DFT results

Formula; System; Method; Remark; Result
non-crystalline InGaZnO4; "Zn atom (neighbours O at 1.88, 1.94 and 1.97 Å; nearest metal Zn at 2.95 Å; 2.09 Å from the defect) at an O vacancy (charge +1; the missing O was bonded to 1 In, 1 Ga and 1 Zn; nearest metals In at 1.9 Å, Zn at 2.1 Å, Ga at 2.3 Å, In at 3.0 Å and In at 3.4 Å)"; r2SCAN; "a learned potential made the glass; it may ionize in a larger cell; this form is never the stable one in HSE06"; "net s spin on the atom (in its PAW sphere) 0.022 electrons; net p spin on the atom (in its PAW sphere) 0.024 electrons; net d spin on the atom (in its PAW sphere) 0.010 electrons"
methylated a-SiO2 (SiOCH model) with 2.8 Si-CH3 and 1.4 OH per nm²; reaction O-H* + MoO2Br2 → O-MoOBr2(OH)*, 10 Pa gas pressure, 1.45 nm² cell; transition-state theory on ωB97M-V//r²SCAN+rVV10; "r2SCAN+rVV10 missed its lab check on sticking probabilities; one patch of a glass that a learned potential made; the slab may have a lower form; with estimated vibrations"; log10 of the rate constant of the reaction from the adsorbed state in s⁻¹ (250 °C) 1.2
clean AlN(10-10) surface; reaction AlCH3(g) → AlCH3* (adsorption of a growth species), in-plane supercell area 1.23 nm²; r²SCAN+rVV10; not checked against measurements; adsorption energy (negative if bound) -3.13 eV
the third transition state in the aqueous cleavage of the Si-O bond of Si(OH)F2-OH by F⁻; "3 further explicit waters, etchant at 1 mol/L, associative path; at this point: 2 H transfers"; ωB97M-V/SMD//B3LYP-D4; -; "Si-O Wiberg bond order (bond to the leaving group) 0.47; intrinsic atomic orbital charge on the central Si 1.94 e; intrinsic atomic orbital charge on the leaving O -0.81 e"